DFT results

HSE run on Bi3SbTe6 (R-3m), B on Te's site, an ordered alloy, on the 3a site with 6 Bi neighbours at a mean 3.26 Å, with the pure elements as reservoirs (remark: an unsure finite-size correction; not checked against measurements) finished: defect formation energy E^f for a mid-gap Fermi level = 3.88 eV, most stable charge state with the Fermi level at midgap = 5 e, E_f(q = +5, EF = E_VBM) = 2.08 eV
rev-vdW-DF2 with HSE06 band edges run on MgZn7Se8 (F-43m), interstitial H, an ordered alloy, with the pure elements as reservoirs (remark: a lower state may be missing; not checked against measurements) finished: defect formation energy E^f for a mid-gap Fermi level = 1.27 eV, most stable charge state with the Fermi level at midgap = 1 e
HSE run on B-Nb2O5 (C2/c), Ce on Nb's site, with the pure elements as reservoirs (remark: a hybrid suits this metal reservoir poorly; not checked against measurements) finished: defect formation energy E^f for a mid-gap Fermi level = -0.35 eV, most stable charge state with the Fermi level at midgap = -1 e, E_f(q = +3, EF = E_VBM) = -3.40 eV, E_f(q = -1, EF = E_VBM) = 1.69 eV, E_f(q = -2, EF = E_VBM) = 5.10 eV
rev-vdW-DF2 with HSE06 band edges run on ordered Mg₀.₂₅Zn₀.₇₅Se (P4̄3m), bismuth incorporated on the zinc sublattice, ordered compound, μi set to the pure elements (remark: not converged with the cell's size; not checked against measurements) finished: defect formation energy E^f for a mid-gap Fermi level = 1.86 eV, most stable charge state with the Fermi level at midgap = 1 e
r2SCAN with HSE06 band edges run on cubic La₂O₃, aluminum incorporated on the lanthanum sublattice, 24d site, coordinated by 6 O at 2.45 Å on average, elemental reservoirs (remark: not checked against measurements) finished: defect formation energy E^f for a mid-gap Fermi level = 2.97 eV, most stable charge state with the Fermi level at midgap = 0.00 e
rev-vdW-DF2 with HSE06 band edges run on ordered AlSb₀.₇₅As₀.₂₅ (P4̄3m), bismuth incorporated on the arsenic sublattice, ordered compound, μi set to the pure elements (remark: not checked against measurements) finished: defect formation energy E^f for a mid-gap Fermi level = 1.12 eV, most stable charge state with the Fermi level at midgap = 0.00 e
rev-vdW-DF2 with HSE06 band edges run on wurtzite CdS (P63mc), interstitial Pt, with the pure elements as reservoirs (remark: a lower state may be missing; not checked against measurements) finished: defect formation energy E^f for a mid-gap Fermi level = 1.95 eV, most stable charge state with the Fermi level at midgap = 0.00 e
HSE run on 3R-MoS2 (R3m), Sr on Mo's site, with the pure elements as reservoirs (remark: a hybrid suits this metal reservoir poorly; not checked against measurements) finished: defect formation energy E^f for a mid-gap Fermi level = 4.27 eV, most stable charge state with the Fermi level at midgap = -2 e, E_f(q = 0, EF = E_VBM) = 4.87 eV, E_f(q = -1, EF = E_VBM) = 4.93 eV, E_f(q = -2, EF = E_VBM) = 5.57 eV
rev-vdW-DF2 with HSE06 band edges run on InAlP2 (P-4m2), interstitial Cl, with the pure elements as reservoirs (remark: a lower state may be missing; not checked against measurements) finished: defect formation energy E^f for a mid-gap Fermi level = 1.25 eV, most stable charge state with the Fermi level at midgap = 1 e
rev-vdW-DF2 with HSE06 band edges run on ordered AlSb₀.₅As₀.₅ (P4̄m2), copper interstitial, ordered compound, μi set to the pure elements (remark: a lower state may be missing; not checked against measurements) finished: defect formation energy E^f for a mid-gap Fermi level = 1.16 eV, most stable charge state with the Fermi level at midgap = 1 e
rev-vdW-DF2 with HSE06 band edges run on hafnon (HfSiO₄), copper incorporated on the hafnium sublattice, chemical potentials referenced to the elemental phases (remark: not checked against measurements) finished: defect formation energy E^f for a mid-gap Fermi level = 9.82 eV, most stable charge state with the Fermi level at midgap = -2 e
rev-vdW-DF2 with HSE06 band edges run on zinc-blende ZnS, potassium incorporated on the zinc sublattice, chemical potentials referenced to the elemental phases (remark: not converged with the cell's size; not checked against measurements) finished: defect formation energy E^f for a mid-gap Fermi level = 1.53 eV, most stable charge state with the Fermi level at midgap = -1 e
HSE run on cubic AlP, iodine incorporated on the phosphorus sublattice, chemical potentials referenced to the elemental phases (remark: not checked against measurements) finished: defect formation energy E^f for a mid-gap Fermi level = 1.85 eV, most stable charge state with the Fermi level at midgap = 2 e, E_f(q = +2, EF = E_VBM) = -0.44 eV, E_f(q = +1, EF = E_VBM) = 1.46 eV, E_f(q = 0, EF = E_VBM) = 3.57 eV
r2SCAN with HSE06 band edges run on luzonite Ga₀.₇₅Al₀.₂₅As, ruthenium incorporated on the aluminum sublattice, ordered compound, μi set to the pure elements (remark: not checked against measurements) finished: defect formation energy E^f for a mid-gap Fermi level = 2.61 eV, most stable charge state with the Fermi level at midgap = 0.00 e
r2SCAN with HSE06 band edges run on ordered In₀.₂₅Al₀.₇₅As (P4̄3m), potassium interstitial, ordered compound, μi set to the pure elements (remark: a lower state may be missing; not checked against measurements) finished: defect formation energy E^f for a mid-gap Fermi level = 2.36 eV, most stable charge state with the Fermi level at midgap = 1 e
rev-vdW-DF2 with HSE06 band edges run on rhombohedral Bi₂Te₃ (R3̄m), iodine incorporated on the tellurium sublattice, site 3a, first shell 6 × Bi at 3.27 Å on average, μi = μi(elemental) (remark: not checked against measurements) finished: defect formation energy E^f for a mid-gap Fermi level = -0.18 eV, most stable charge state with the Fermi level at midgap = 1 e
HSE run on ZrSiO₄ (I4₁/amd), tantalum incorporated on the silicon sublattice, chemical potentials referenced to the elemental phases (remark: a hybrid suits this metal reservoir poorly; not checked against measurements) finished: defect formation energy E^f for a mid-gap Fermi level = 1.54 eV, most stable charge state with the Fermi level at midgap = 1 e, E_f(q = +1, EF = E_VBM) = -1.69 eV, E_f(q = 0, EF = E_VBM) = 3.52 eV, E_f(q = -2, EF = E_VBM) = 15.46 eV, E_f(q = -3, EF = E_VBM) = 21.54 eV
rev-vdW-DF2 with HSE06 band edges run on Mg3CdTe4 (P-43m), Ge on Cd's site, an ordered alloy, with the pure elements as reservoirs (remark: not checked against measurements) finished: defect formation energy E^f for a mid-gap Fermi level = 1.34 eV, most stable charge state with the Fermi level at midgap = 0.00 e
HSE run on ceria (CeO₂) (Fm3̄m), lead incorporated on the cerium sublattice, chemical potentials referenced to the elemental phases (remark: a hybrid suits this metal reservoir poorly; not checked against measurements) finished: defect formation energy E^f for a mid-gap Fermi level = 10.05 eV, most stable charge state with the Fermi level at midgap = 0.00 e, E_f(q = +3, EF = E_VBM) = 6.48 eV, E_f(q = +2, EF = E_VBM) = 7.27 eV, E_f(q = 0, EF = E_VBM) = 10.05 eV, E_f(q = -2, EF = E_VBM) = 14.24 eV
r2SCAN with HSE06 band edges run on ordered Ga₀.₂₅Al₀.₇₅P (P4̄3m), molybdenum incorporated on the gallium sublattice, ordered compound, μi set to the pure elements (remark: not checked against measurements) finished: defect formation energy E^f for a mid-gap Fermi level = 2.43 eV, most stable charge state with the Fermi level at midgap = 1 e
HSE run on ordered Hf₀.₅Zr₀.₅O₂ (P1̄), cobalt incorporated on the hafnium sublattice, ordered compound, μi set to the pure elements (remark: a hybrid suits this metal reservoir poorly; not checked against measurements) finished: defect formation energy E^f for a mid-gap Fermi level = 7.43 eV, most stable charge state with the Fermi level at midgap = -2 e, E_f(q = +3, EF = E_VBM) = 7.71 eV, E_f(q = +2, EF = E_VBM) = 8.18 eV, E_f(q = -1, EF = E_VBM) = 10.80 eV, E_f(q = -2, EF = E_VBM) = 12.88 eV
HSE run on PbZrO₃ (Pbam), hydrogen interstitial, chemical potentials referenced to the elemental phases (remark: a lower state may be missing; not checked against measurements) finished: defect formation energy E^f for a mid-gap Fermi level = -0.09 eV, most stable charge state with the Fermi level at midgap = 1 e, E_f(q = +1, EF = E_VBM) = -2.05 eV, E_f(q = -1, EF = E_VBM) = 4.04 eV
HSE run on ordered Ga₀.₁₂₅Al₀.₈₇₅N (Cm), silver incorporated on the gallium sublattice, ordered compound, μi set to the pure elements (remark: not checked against measurements) finished: defect formation energy E^f for a mid-gap Fermi level = 5.64 eV, most stable charge state with the Fermi level at midgap = -2 e, E_f(q = +1, EF = E_VBM) = 5.74 eV, E_f(q = 0, EF = E_VBM) = 6.68 eV, E_f(q = -1, EF = E_VBM) = 8.41 eV, E_f(q = -2, EF = E_VBM) = 10.87 eV
r2SCAN with HSE06 band edges run on alpha-BeO, iridium incorporated on the beryllium sublattice, chemical potentials referenced to the elemental phases (remark: not converged with the cell's size; not checked against measurements) finished: defect formation energy E^f for a mid-gap Fermi level = 11.33 eV, most stable charge state with the Fermi level at midgap = 0.00 e
rev-vdW-DF2 with HSE06 band edges run on ordered Ga₀.₇₅Al₀.₂₅P (P4̄3m), gold incorporated on the gallium sublattice, ordered compound, μi set to the pure elements (remark: not checked against measurements) finished: defect formation energy E^f for a mid-gap Fermi level = 2.07 eV, most stable charge state with the Fermi level at midgap = -1 e
HSE run on 2H-MoTe2 (P63/mmc), Li on Mo's site, with the pure elements as reservoirs (remark: a hybrid suits this metal reservoir poorly; not checked against measurements) finished: defect formation energy E^f for a mid-gap Fermi level = 2.31 eV, most stable charge state with the Fermi level at midgap = -1 e, E_f(q = 0, EF = E_VBM) = 2.60 eV, E_f(q = -1, EF = E_VBM) = 2.92 eV, E_f(q = -2, EF = E_VBM) = 3.83 eV, E_f(q = -3, EF = E_VBM) = 4.89 eV
rev-vdW-DF2 with HSE06 band edges run on ferroelectric LiTaO3 (R3c), Pt on Li's site, with the pure elements as reservoirs (remark: not checked against measurements) finished: defect formation energy E^f for a mid-gap Fermi level = 4.84 eV, most stable charge state with the Fermi level at midgap = 3 e
r2SCAN with HSE06 band edges run on tetragonal BaTiO₃, beryllium incorporated on the titanium sublattice, chemical potentials referenced to the elemental phases (remark: the perfect host is probably unstable at 0 K; not checked against measurements) finished: defect formation energy E^f for a mid-gap Fermi level = 5.42 eV, most stable charge state with the Fermi level at midgap = -2 e
rev-vdW-DF2 with HSE06 band edges run on Si2CN4 (Aea2), Se on N's site, on the 8b site with 1 C neighbours at a mean 1.21 Å, with the pure elements as reservoirs (remark: not converged with the cell's size; not checked against measurements) finished: defect formation energy E^f for a mid-gap Fermi level = 3.04 eV, most stable charge state with the Fermi level at midgap = 0.00 e
HSE run on ferroelectric LiNbO3 (R3c), Sb on Li's site, with the pure elements as reservoirs (remark: not checked against measurements) finished: defect formation energy E^f for a mid-gap Fermi level = 0.81 eV
r2SCAN with HSE06 band edges run on alpha-TeO2 (P41212), interstitial Au, with the pure elements as reservoirs (remark: a lower state may be missing; not checked against measurements) finished: defect formation energy E^f for a mid-gap Fermi level = 2.96 eV, most stable charge state with the Fermi level at midgap = 1 e
HSE run on ordered Mg₀.₅Zn₀.₅Se (P4̄m2), iron incorporated on the magnesium sublattice, ordered compound, μi set to the pure elements (remark: a hybrid suits this metal reservoir poorly; not checked against measurements) finished: defect formation energy E^f for a mid-gap Fermi level = 1.36 eV, most stable charge state with the Fermi level at midgap = 0.00 e, E_f(q = +1, EF = E_VBM) = 0.73 eV, E_f(q = 0, EF = E_VBM) = 1.36 eV